DFT results

* ordered SnS₀.₅Se₁.₅ (space group Pc), two-dimensional structure, 2-layer: r²SCAN+D3(BJ) cleavage energy 0.30 J/m2
* SnSSe (space group P2₁/m), two-dimensional structure, 1L nanosheet: PBE+D3(BJ) cleavage energy 0.33 J/m2
* α-GeSe (space group Pnma), sheet, 2 layers: DFT (LDA) cleavage energy 0.43 J/m2
* CaNiPI (space group R3m), two-dimensional structure, 2-layer: PBE+D3(BJ) cleavage energy 0.40 J/m2
* 4H-stannic sulfide, two-dimensional structure, 5-layer: PBE+D3(BJ) cleavage energy 0.34 J/m2
* carbon (space group R-3m), two-dimensional structure, 2-layer: rev-vdW-DF2 cleavage energy 0.38 J/m2
* NbWS2Se2 (space group Pm), sheet, 2 layers: PBE+D3(BJ) cleavage energy 0.63 J/m2
* ScSbSe₂Te (space group R3m), two-dimensional structure, 1L nanosheet: PBE+D3(BJ) cleavage energy 0.56 J/m2
* PbSn3O4 (space group P4mm), sheet, 1 layer: PBE+D3(BJ) cleavage energy 0.52 J/m2
* zirconium pentatelluride (space group Cmcm), two-dimensional structure, 3-layer: DFT (LDA) (remark: doubtful) cleavage energy 0.15 J/m2
* ordered WSe₁.₅S₀.₅ (space group Cm), two-dimensional structure, 1L nanosheet: PBE+D3(BJ) cleavage energy 0.56 J/m2
* Sb₂SeTe₂ (space group R3m), two-dimensional structure, 2-layer: PET-OMAD-S+D3(BJ) (machine-learned potential) cleavage energy 0.82 J/m2
* BiSbSe₃ (space group R3m), two-dimensional structure, 3-layer: PBE+D3(BJ) cleavage energy 0.42 J/m2
* α-anhydrous magnesium chloride (space group R-3m), two-dimensional structure, 2-layer: PBE+D3 cleavage energy 0.19 J/m2
* BiSb₃Te₆ (space group Pm), two-dimensional structure, 1L nanosheet: PBE+D3(BJ) cleavage energy 0.48 J/m2
* iron dichloride (space group R-3m), two-dimensional structure, 3-layer: rev-vdW-DF2 cleavage energy 0.24 J/m2
* HfSn₃S₈ (space group P-3m1), two-dimensional structure, 1L nanosheet: MACE-MPA-0+D3(BJ) (machine-learned potential) cleavage energy 0.41 J/m2
* SnZnSe₂ (space group R3m), two-dimensional structure, 1L nanosheet: DFT (LDA) cleavage energy 0.24 J/m2
* GeBi₂Se₂Te₂ (space group R3m), two-dimensional structure, 1L nanosheet: DFT (LDA) cleavage energy 0.31 J/m2
* GeAsSe (space group Pnna), two-dimensional structure, 3-layer: PBE+D3(BJ) cleavage energy 0.38 J/m2
* monoclinic InSe (space group C2/m), sheet, 1 layer: r²SCAN+D4 cleavage energy 0.31 J/m2
* BiSbTe3 (space group P2/m), sheet, 1 layer: PET-OMat-S+D3(BJ) (machine-learned potential) cleavage energy 0.39 J/m2
* γ-gallium monoselenide (space group R3m), two-dimensional structure, 1L nanosheet: r²SCAN+D3(BJ) cleavage energy 0.26 J/m2
* alpha-platinic oxide (space group P-3m1), two-dimensional structure, 1L nanosheet: rev-vdW-DF2 cleavage energy 0.37 J/m2